First-principles data

Hf3SnSe6Te2, sheet by r2SCAN (remark: doubtful) -> work function 5.56 eV